Simulation summary

When FeSi2 (Cmce) is measured, the band gap is 0.86 eV (β, 77 K, indirect, optical measurements). When orthorhombic FeSi2 is calculated with TM, the calculated energy gap is 0.96 eV.

When BaSbTe2F (P21/c, No. 14) is calculated with HSE06+D3(BJ), the calculated energy gap is 0.90 eV.

When C9H8INO2S (P-1, No. 2) (external pressure of 6 GPa) is calculated with HSE06+D3(BJ) (remark: doubtful: the cell isn't fully relaxed), the calculated energy gap is 3.14 eV.

We ran DFT-PBEsol on Ti4Si3Ge (P2/m) (+4.5% uniaxial strain along [100]) and found that its calculated energy gap is 0.00 eV.